Relaxed structures from a DFT study of Cu(CH3) adsorbed on Al/Cu-terminated θ-CuAl2(101)

They can include metastable forms and reference structures, such as a clean host or a free molecule. Learned potentials proposed many of the starting structures, and made any amorphous part.

A slab (Al48CCu25H3), relaxed in rev-vdW-DF2 with the first 30 atoms held:
77
Lattice="12.0884 0 0 -3.0221 11.6434 0 0 0 22.5" pbc="T T F"
Al 3.979 2.763 6
Al 10.023 2.763 6
Al 0.957 6.644 6
Al 7.001 6.644 6
Al -2.065 10.525 6
Al 3.979 10.525 6
Cu 0 1.254 6.348
Cu 6.044 1.254 6.348
Cu 3.022 5.135 6.348
Cu 9.066 5.135 6.348
Cu 0 9.016 6.348
Cu 6.044 9.016 6.348
Al 0.957 3.626 6.696
Al 7.001 3.626 6.696
Al 3.979 7.507 6.696
Al 10.023 7.507 6.696
Al 0.957 11.388 6.696
Al 7.001 11.388 6.696
Al 2.065 1.235 7.896
Al 8.11 1.235 7.896
Al -0.957 5.116 7.896
Al 5.088 5.116 7.896
Al 2.065 8.997 7.896
Al 8.11 8.997 7.896
Cu 3.022 3.607 8.244
Cu 9.066 3.607 8.244
Cu 0 7.488 8.244
Cu 6.044 7.488 8.244
Cu 3.022 11.369 8.244
Cu 9.066 11.369 8.244
Al 5.056 2.075 8.603
Al 11.135 2.08 8.633
Al 2.052 5.969 8.596
Al 8.085 5.958 8.594
Al -0.984 9.832 8.579
Al 5.068 9.841 8.591
Al 0.962 3.607 9.749
Al 0.98 11.308 9.706
Al 7.01 3.571 9.781
Al 4.001 7.434 9.788
Al 10.031 7.453 9.752
Al 7.007 11.32 9.763
Cu 9.053 2.041 10.145
Cu -0.018 5.94 10.132
Cu 3.013 9.793 10.146
Cu 9.05 9.806 10.15
Cu 2.986 2.063 10.195
Cu 6.036 5.928 10.161
Al 4.031 4.429 10.341
Al 0.958 0.492 10.529
Al 7.024 0.477 10.512
Al 9.983 4.413 10.476
Al 0.98 8.246 10.501
Al 7 8.264 10.506
Al 5.069 1.985 11.627
Al -1.005 9.701 11.64
Al 11.062 2.029 11.694
Al 1.961 5.868 11.736
Al 8.039 5.886 11.674
Al 5.041 9.761 11.656
Cu 3.07 0.333 11.927
Cu 9.096 0.425 12.039
Cu -0.089 4.337 11.977
Cu 3.052 8.165 12.036
Cu 9.066 8.184 12.035
Cu 6.075 4.296 12.091
Al 1.615 2.602 12.324
Al 1.676 10.236 12.345
Al 7.7 10.274 12.343
Al 7.741 2.516 12.35
Al -1.375 6.419 12.352
Al 4.673 6.363 12.389
Cu 3.626 4.053 12.679
C 2.466 2.81 14.195
H 2.707 1.787 14.523
H 3.361 3.404 14.518
H 1.633 3.214 14.791

A slab (Al48CCu25H3), relaxed in rev-vdW-DF2 with the first 30 atoms held:
77
Lattice="12.0884 0 0 -3.0221 11.6434 0 0 0 22.5" pbc="T T F"
Al 3.979 2.763 6
Al 10.023 2.763 6
Al 0.957 6.644 6
Al 7.001 6.644 6
Al -2.065 10.525 6
Al 3.979 10.525 6
Cu 0 1.254 6.348
Cu 6.044 1.254 6.348
Cu 3.022 5.135 6.348
Cu 9.066 5.135 6.348
Cu 0 9.016 6.348
Cu 6.044 9.016 6.348
Al 0.957 3.626 6.696
Al 7.001 3.626 6.696
Al 3.979 7.507 6.696
Al 10.023 7.507 6.696
Al 0.957 11.388 6.696
Al 7.001 11.388 6.696
Al 2.065 1.235 7.896
Al 8.11 1.235 7.896
Al -0.957 5.116 7.896
Al 5.088 5.116 7.896
Al 2.065 8.997 7.896
Al 8.11 8.997 7.896
Cu 3.022 3.607 8.244
Cu 9.066 3.607 8.244
Cu 0 7.488 8.244
Cu 6.044 7.488 8.244
Cu 3.022 11.369 8.244
Cu 9.066 11.369 8.244
Al 5.059 2.07 8.579
Al 11.111 2.078 8.591
Al 2.068 5.961 8.633
Al 8.077 5.956 8.603
Al -0.982 9.839 8.594
Al 5.074 9.85 8.596
Al 7.023 3.545 9.705
Al 3.985 7.487 9.749
Al 0.963 3.557 9.763
Al 10.032 7.453 9.78
Al 0.964 11.334 9.752
Al 7.023 11.315 9.789
Cu 3.005 2.044 10.15
Cu 9.057 2.03 10.146
Cu -0.014 5.922 10.145
Cu 3.004 9.821 10.132
Cu 6.008 5.945 10.196
Cu 9.057 9.81 10.161
Al 7.052 8.309 10.342
Al 0.955 0.502 10.506
Al 7.024 0.483 10.501
Al 3.978 4.374 10.528
Al 10.045 4.359 10.512
Al 0.917 8.293 10.476
Al 5.039 1.939 11.64
Al 8.09 5.866 11.628
Al 11.085 1.998 11.656
Al 1.996 5.91 11.694
Al 4.982 9.747 11.738
Al -1.028 9.767 11.674
Cu 6.092 4.214 11.925
Cu 3.021 0.422 12.034
Cu 9.096 0.402 12.036
Cu 0.03 4.307 12.039
Cu 2.933 8.218 11.978
Cu 9.096 8.176 12.09
Al 1.656 2.512 12.343
Al 7.72 2.474 12.344
Al -1.326 6.398 12.35
Al 4.637 6.484 12.326
Al 7.694 10.243 12.389
Al 1.647 10.3 12.351
Cu 6.65 7.931 12.682
C 5.484 6.683 14.201
H 5.711 5.655 14.524
H 6.388 7.263 14.523
H 4.656 7.094 14.797
